DFT results

We ran DFT (r2SCAN) on tetragonal Y5Ir4Sn (P4/mmm) and found that its average volume of yttrium atoms by Bader partitioning is 14.4 Å^3, its average volume of iridium atoms by Bader partitioning is 26.8 Å^3 and its average volume of tin atoms by Bader partitioning is 34.0 Å^3.

We ran r²SCAN+U on cubic MoF3 (Pm-3m) and found that its ratio of bulk modulus to shear modulus is 2.74, its longitudinal sound velocity vL is 6.44 km/s, its transverse elastic wave velocity vt is 3.19 km/s, its average acoustic velocity is 3.58 km/s, its TD is 412 K and its minimum lattice thermal conductivity κ_min is 1.1 W/(m K).

We ran DFT (r2SCAN) on orthorhombic SrIrIn4 (Pmma) and found that its volume is 24.2 Å³/atom.

We ran DFT (r2SCAN) on tetragonal Fe2RhAl3 (P4/mmm) and found that its CIELAB lightness is 76, its color coordinate a* is -1, its CIE b* is 5 and its CIELAB chroma is 5.

When trigonal Ca2AsP (P3m1) is calculated with r²SCAN+rVV10, the bulk modulus is 53 GPa.

We ran DFT (r2SCAN) on cubic Y4GeAs3 (Pm-3m) (remark: metallic, and in good metals electrons carry most of the heat) and found that its ratio of bulk modulus to shear modulus is 1.66, its longitudinal sound velocity vL is 5.10 km/s, its transverse elastic wave velocity vt is 2.95 km/s, its average acoustic velocity is 3.27 km/s, its TD is 334 K and its minimum lattice thermal conductivity κ_min is 0.72 W/(m K).

We ran hybrid DFT (HSE06) on rhombohedral Tb7MnBr12 (R-3) (remark: 4f levels left out) and found that its theoretical minimum direct energy gap is 0.79 eV.

We ran DFT (r2SCAN) on Sr3Au3Sn8 (C2/m) and found that its distance between the nearest gold and tin atoms is 2.76 angstrom, its minimum Sn–Sn interatomic distance is 2.96 angstrom and its distance between the nearest strontium and tin atoms is 3.31 angstrom.

When Co3Ni3Cu (P63/m) is calculated with DFT (r2SCAN), the Co 3d PDOS per atom integrated over occupied states is 7.7, the normalized first moment of the occupied Co 3d projected density of states about EF is -3.00 eV, the Ni 3d PDOS per atom integrated over occupied states is 8.8, the normalized first moment of the occupied Ni 3d projected density of states about EF is -2.42 eV, the Cu 3d PDOS per atom integrated over occupied states is 9.7 and the normalized first moment of the occupied Cu 3d projected density of states about EF is -3.56 eV.

We ran r²SCAN+rVV10 on monoclinic NaAg2SnCl8 (P2/m) and found that its b-axis hole mass mh,b is 3.6 m0.

We ran DFT (r2SCAN) on orthorhombic LiInF4 (Pbcn) and found that its density-of-states mass of conduction electrons is 0.59 m0, its conduction band effective density of states Nc at 300 K is 1.1e+19 cm^-3, its spacing of the two lowest CBs is 0.76 eV, its hole eff. mass is 9.7 m0, its density of states effective mass of holes is 11 m0 and its effective valence band density of states (300 K) is 9.6e+20 cm^-3.

We ran r²SCAN+U on orthorhombic MgCrSi2O6 (Pbca) and found that its volume is 10.8 Å³/atom.

We ran hybrid DFT (HSE06) on RbUF5 (P21/c) and found that its theoretical band-gap energy is 3.46 eV.

We ran DFT (r2SCAN) on orthorhombic Ca5MgAu6 (Immm) and found that its mean net atomic charge of Ca from Bader analysis is 1.39 e, its mean net atomic charge of Mg from Bader analysis is 1.57 e and its mean net atomic charge of Au from Bader analysis is -1.42 e.

We ran DFT (r2SCAN) on CrNiAs (P-62m) and found that its ωp is 2.11 eV, its vF,rms is 3.00 ×10⁵ m/s, its ρλ is 36.8 ×10⁻¹⁶ Ω m², its minimum unscreened plasma frequency is 2.07 eV, its max. plasma freq. is 2.12 eV and its ρ × λ (best axis) is 36.1 ×10⁻¹⁶ Ω m².

When cubic Co3MnSe4 (P-43m) is calculated with DFT (r2SCAN), the elastic stiffness constant C11 is 61.3 GPa, the elastic stiffness constant C12 is 17.7 GPa and the elastic stiffness constant C44 is 25.2 GPa.

When monoclinic FeNbO4 (P2/c) is calculated with r²SCAN+U, the electron effective mass m* is 15.00 m0.

We ran DFT (r2SCAN) on orthorhombic TiIr6Zn5 (Cmmm) and found that its resistivity–mean free path product along the worst axis is 11.5 ×10⁻¹⁶ Ω m².

We ran DFT (r2SCAN) on LaAuZnIn (F-43m) and found that its La 5d projected DOS at the Fermi level (states/eV per La atom) is 0.51, its La 4f projected DOS at the Fermi level (states/eV per La atom) is 0.17, its Au 5d projected DOS at the Fermi level (states/eV per Au atom) is 0.068, its Zn 3d projected DOS at the Fermi level (states/eV per Zn atom) is 0.006, its In 5s projected DOS at the Fermi level (states/eV per In atom) is 0.11 and its In 5p projected DOS at the Fermi level (states/eV per In atom) is 0.43.

When tetragonal Ta2CuAu (P4mm) is calculated with DFT (r2SCAN), the density of states at the Fermi energy is 0.66 per eV per atom.

When Mg2In2S5 (R3m) is calculated with r²SCAN+rVV10, the electron effective mass in the ab plane is 0.25 m0 and the electron m* (∥ c) is 0.31 m0.

We ran DFT (r2SCAN) on monoclinic Bi7Ru3O18 (Cm) and found that its convex hull distance ΔE_hull is 0.0 meV per atom, its energy of cohesion is 4.31 eV per atom, its theoretical density is 8.76 g/cm^3 and its spin-orbit-corrected formation energy per atom is -1.123 eV per atom.

We ran DFT (r2SCAN) on triclinic AgRu2(P2O7)2 (P-1) and found that its average volume of silver atoms by Bader partitioning is 21.4 Å^3, its average volume of ruthenium atoms by Bader partitioning is 11.1 Å^3, its average volume of phosphorus atoms by Bader partitioning is 2.8 Å^3 and its average volume of oxygen atoms by Bader partitioning is 14.5 Å^3.

When Nb2MoTe2Se4 (R3m) is calculated with hybrid DFT (HSE06), the largest absolute integrated magnetization in any Nb atomic sphere is 0.61 μ_B.